Computed values

hybrid DFT (HSE06) gives AlBO3 (Cmcm, orthorhombic) (temperature: 300) a lattice thermal conductivity (LTC) along the highest-LTC direction, HSE06-BTE, 300 K of 46.97 W/m-K, a mean lattice contribution to the thermal conductivity at 300 K with all elements monoisotopic (Boltzmann equation, HSE06) of 33.64 W/m-K, a proportion of heat-carrying phonon scattering due to 4-phonon interactions at 300 K (Peierls-Boltzmann equation, HSE06 hybrid functional) of 4.9 %, a phonon mean free path at 50% cumulative lattice thermal conductivity at 300 K (BTE, HSE06) of 37.9 nm, an a-axis lattice thermal conductivity at 300 K (BTE, HSE06) of 46.97 W/m-K and a lattice thermal conductivity κ_b at 300 K from HSE06 BTE calculations of 27.46 W/m-K.